## 2H-MoSe2 (space group P63/mmc), interstitial Mn
r2SCAN+rVV10 results
distance from the Mn atom to its nearest neighbour, Se (charge +2): 2.55 Å
distance from the Mn atom to its nearest neighbour, Se (charge +1): 2.55 Å
distance from the Mn atom to its nearest neighbour, Se (charge -1): 2.30 Å